Computed values

Within r²SCAN+rVV10//rev-vdW-DF2, Pt(111) with adsorbed CHCCHCHC (remark: the same calculation in rev-vdW-DF2 missed its lab check) is found to have a formation energy relative to CH4(g) and H2(g) of 5.79 eV.
fluorine substituting for oxygen in amorphous InGaZnO4 with a low density of 5.24 g/cm³ (O site originally coordinated by two Zn (1.99, 2.00 Å) and two In (2.05, 2.16 Å), Fermi level at the CBM, relative to ½F2 and ½O2) was studied in HSE06 (relaxed in HSE06) (remark: a learned potential made the glass; not checked against measurements; one site in one model; includes a lasting rearrangement of the glass), where its formation energy in charge state +1 equals -1.07 eV.
Within DD-PBE0, fluorine interstitial (F_i) in amorphous In-Zn oxide with In:Zn = 1:3 (site where it relaxes to a fluoride ion in charge state -1, F coordinated to two Zn atoms at 2.03 and 2.05 Å, EF at the CBM, relative to ½F2) (remark: a learned potential made the glass; not checked against measurements; one site in one model) is found to have a formation energy in charge state -1 of -3.16 eV.
Within r2SCAN, interstitial H near the interface of pseudomorphic Si on Si0.75Ge0.25(001) (4.1 Å into the Si from interface 1, bonded to 2 Si at charge +1, bonded to 1 Si at charge -1, Fermi level at the VBM of Si0.75Ge0.25, against H2 molecules) (remark: one site in one model; not checked against measurements) is found to have a defect formation energy in charge state +1 of 1.22 eV, a defect formation energy in charge state 0 of 1.62 eV and a defect formation energy in charge state -1 of 1.96 eV.
an O vacancy near the interface of amorphous Al2O3 on single-layer MoS2 (2.8 Å inside amorphous Al2O3 from interface 2, site coordinated by 3 Al, Fermi level at the valence band maximum of single-layer MoS2, relative to O2 molecules) was studied in HSE06+D3(BJ) (remark: one site in one model; a nearby site is lower; a lower state of another sort isn't counted; a lower structure may be missing; not checked against measurements), where its defect formation energy in charge state +2 equals 1.52 eV.
Within RPBE//rev-vdW-DF2, SiH2CH3 adsorbed on Si-terminated tetragonal MoSi2(112) precovered with 16.9 F per nm² (1.24 nm² cell) (remark: the same calculation in rev-vdW-DF2 missed its lab check on clean surfaces; the surface itself rearranges; the layer rearranges into a higher form than its reference, and a lower one may exist; an adsorbed state may be short-lived; the layer has a lower arrangement that the search missed; may include a further rebuilding of the surface) is found to have a formation energy relative to CH4(g), SiH4(g) and H2(g) of 1.58 eV and an E_ads − E_ads(clean surface), positive if weaker of 1.74 eV.
Within HISS, fluorine incorporated in place of oxygen in an amorphous oxide of In, Ga and Zn in the atomic ratio 1:3:6 (O site with Ga–O = 1.93 Å and Zn–O = 1.96, 1.99, 2.05 Å before defect formation, EF = E_CBM, chemical potentials from ½F2 and ½O2) (remark: a learned potential made the glass; not checked against measurements; one site in one model; includes a lasting rearrangement of the glass) is found to have a formation energy in charge state +1 of -0.26 eV.
Within optB88-vdW//rev-vdW-DF2, Al(hfac)(CH3) adsorbed on Al/Cu-terminated η2-CuAl(001) (axes b < c < a) (hfac: hexafluoroacetylacetonate) (remark: the same calculation in rev-vdW-DF2 missed its lab check) is found to have an E_f [Al(s)/CH4(g)/H2O(g)/HF(g)/H2(g) references] of 5.10 eV.